Calculated properties

Formula & Symmetry & System & Functional & Result \\
\hline
CrIr$_2$Pd intermetallic & R-3m & - & vdW-DF-C09 & near-Fermi-level density of states (DOS, window half-width ≈ 0.2 eV) 0.857 states/eV per atom; average Fermi velocity 4.868 10⁵ m/s \\
Fe$_8$Ga intermetallic & I4/mmm & (110) slab, 11.9-Å-thick slab & GGA-PBEsol & near-Fermi-level density of states (DOS, window half-width ≈ 0.2 eV) 1.090 states/eV per atom; spin polarization near E$_F$ -9.17 %; maximum local spin moment 2.456 Bohr magnetons \\
ZrTaRu intermetallic & - & (110) thin film, around 11 Å in thickness & HSE & E$_{vac}$ − E$_F$ 4.09 eV \\
RuAgCu2 & - & (11-20) film, about 8 Å thick & HSE & calculated energy gap 0.00 eV \\
CuInTe2 & I-42d & Co substituting for Cu, 1 in 8 & PET-OMat-S (machine-learned potential) & ΔE$_{sub}$ 0.84 eV \\
InCu$_3$Au$_4$Sn$_4$ intermetallic & C2/m & (100) slab, 6.6-Å-thick slab & r²SCAN & average nearest-neighbor distance 2.741 Å; separation of the film's two opposite outermost atomic planes 4.105 Å; minimum nearest-neighbour distance 2.657 Å \\
Rb$_2$TeBr$_6$ & I4/m & (101) slab, 18.6-Å-thick slab & r²SCAN & surface energy 0.07 J/m2 \\
zinc nitride (ZnN$_6$) & C2 & Au substitutional on Zn (Au$_{\mathrm{Zn}}$), with 12.5% gold & HSE & lattice parameter a 10.78 Å; unit-cell parameter b 6.040 Å; c lattice constant 7.631 Å; average bond length at the dopant site (4 nearest neighbors) 2.179 Å; ΔV/V (per-atom volumes) 1.637 % \\